First-principles data

crystal, space group, theory, result
Ir₃NiSi₄Sr₂, "P4̄m2, tetragonal", r²SCAN, formation energy -0.77 eV/atom
Mg₄Pt₅V, "P4/mmm, tetragonal", r²SCAN, nearest neighbours (V–Pt) 2.70 Å; nearest neighbours (Mg–Pt) 2.73 Å
Cl₅KMnPb, "C2/c, monoclinic", r2SCAN+U+rVV10, "band centre from the valence band top (filled shells, Mn 3d) -2.75 eV; electrons per atom (filled shells, Cl 3p) 5.6; band centre from the valence band top (filled shells, Cl 3p) -2.06 eV"
AgAu₅, "P6̄2m, hexagonal", r²SCAN, states at Fermi level with spin-orbit coupling 0.29 per eV per atom
YScIrPd, F-43m, r²SCAN, colour CIELAB (L*) 79; colour CIELAB (a*) 1; colour CIELAB (b*) 23; colour CIELAB (C*) 23
Au8Zn3Ga2, Cmmm, r²SCAN, mean Bader charge (Au) -0.43 e; mean Bader charge (Zn) 0.65 e; mean Bader charge (Ga) 0.76 e
Au₂Sb₂Sr₃, "C2/m, monoclinic", r2SCAN+rVV10, "electrons per atom (filled shells, Au 5d) 9.8; band centre from the Fermi level (filled shells, Au 5d) -4.44 eV; electrons per atom (filled shells, Sb 5s) 1.8; band centre from the Fermi level (filled shells, Sb 5s) -9.25 eV; electrons per atom (filled shells, Sb 5p) 4.4; band centre from the Fermi level (filled shells, Sb 5p) -2.24 eV"
TaV2B6, P6/mmm, r²SCAN, volume 8.3 Å³/atom
Al₂CoGa, "Cmcm, orthorhombic", r²SCAN, bulk modulus 120 GPa
C₂₈H₁₈Cl₆, "P1̄, triclinic", r2SCAN+rVV10, mean electron effective mass 4.30 m_e
C₁₄H₁₀Hg₂S₂, "P1̄, triclinic", r2SCAN+rVV10, mean electron effective mass 1.20 m_e
C₆H₆CoN₈O₄, "C2/c, monoclinic", HSE06, computed least direct gap 4.60 eV
Ni₃Sc₄Si, "Pmm2, orthorhombic", r²SCAN, "electrons per atom (filled shells, Sc 3d) 1.9; band centre from the Fermi level (filled shells, Sc 3d) -1.92 eV; electrons per atom (filled shells, Ni 3d) 8.9; band centre from the Fermi level (filled shells, Ni 3d) -2.07 eV; electrons per atom (filled shells, Si 3p) 3.3; band centre from the Fermi level (filled shells, Si 3p) -2.87 eV"
Cu₁₅GeZn₄, "P4/mmm, tetragonal", r²SCAN, width of hyperbolic range 0.00 eV; mean interband ε2 from 800 to 2500 nm 21
GaGeS₃, "C2/m, monoclinic", r2SCAN+rVV10 shifted to the HSE06 gap, computed onset above band gap 0.42 eV; onset of direct absorption at 10 per μm 3.40 eV; direct absorption at 589 nm 0.00 per μm; efficiency of an ideal solar cell 0.5 μm thick by direct absorption 7.4 %
CsPS₅Zr, "P1̄, triclinic", r2SCAN+rVV10, field gradient Vzz (Cs) -2.61 ×10²¹ V/m²; field gradient's asymmetry (Cs) 0.24; quadrupole coupling size (Cs) 0.217 MHz; highest NQR line (Cs) 0.046 MHz; field gradient Vzz (Zr) 3.67 ×10²¹ V/m²; field gradient's asymmetry (Zr) 0.62
FrPbSb, "C2/m, monoclinic", r2SCAN+rVV10, states at Fermi level with spin-orbit coupling 0.13 per eV per atom
La2Mo2Ge2C, C2/m, r²SCAN, field gradient Vzz (C) -2.96 ×10²¹ V/m²; field gradient's asymmetry (C) 0.49
Rb2Mg3HgF12, R-3m, r²SCAN, electron density of states mass 27 m_e; effective density of conduction states at 300 K 3.5e+21 per cm³; distance to the next conduction band of its spin 0.00 eV; distance to the conduction bottom of the other spin 4.73 eV; hole mass 5.2 m_e; hole density of states mass 9.0 m_e
Ca₂Ga, "P6̄2m, hexagonal", r²SCAN, elastic constant (C11) 52.0 GPa; elastic constant (C12) 22.1 GPa; elastic constant (C13) 24.8 GPa; elastic constant (C33) 38.8 GPa; elastic constant (C44) 27.3 GPa
ZnTiO3, P-1, r²SCAN, nearest neighbours (Ti–O) 1.76 Å; nearest neighbours (Zn–O) 1.91 Å
BaCuP, "I4₁md, tetragonal", r²SCAN, quadrupole coupling size (Cu) 65.7 MHz; highest NQR line (Cu) 32.9 MHz; field gradient Vzz (P) -5.81 ×10²¹ V/m²; field gradient's asymmetry (P) 0.23
Ge₂MgMn₂Zr, "P4mm, tetragonal", r²SCAN, "electrons per atom (filled shells, Ge 4p) 3.6; band centre from the Fermi level (filled shells, Ge 4p) -3.05 eV"
Ba₂Bi₃Pd₄Pt, "P4̄m2, tetragonal", r2SCAN+rVV10, colour CIELAB (L*) 75; colour CIELAB (a*) -2; colour CIELAB (b*) 16; colour CIELAB (C*) 16